First-principles data

| formula | space group | method | remark | excess enthalpy over a mechanical mixture of P4/mmm CoPd2Al3 and P4/mmm RuPd2Al3 [meV atom⁻¹] |
|---|---|---|---|---|
| CoRuPd4Al6 | I4/mmm | PBEsol | doubtful: the cell and its end members may not have kept one structure | 4.086 |